Computed values

Compound, System, Method, Remark, "Dissolution energy (referenced to the free gas, negative if favorable) [eV]"
non-crystalline SiO2, "one NO molecule, site of lowest insertion energy in one supercell, nearest atom of the unperturbed glass 3.19 Å from its center, tightest contact N–O 2.97 Å", r²SCAN on r²SCAN+rVV10 geometries, not checked against measurements; a learned potential made the glass; the search can miss sites where the gas takes an electron or reacts, -0.13